Simulation summary

SrPbSn<sub>2</sub>O<sub>6</sub> (I-42m, no. 121) / r²SCANh / calculated E<sub>g</sub>: 3.00 eV
Nb<sub>2</sub>WCo<sub>4</sub>Ag (Pmmm, no. 47), -3% uniaxial strain parallel to [100] / OFR2 / calculated E<sub>g</sub>: 0.00 eV
MgAg<sub>5</sub> (P-62m, no. 189) / LDA (VWN) / calculated E<sub>g</sub>: 0.00 eV
Ba<sub>3</sub>Pd<sub>2</sub>Ag<sub>2</sub> (Immm, no. 71) / r2SCAN meta-GGA / calculated E<sub>g</sub>: 0.00 eV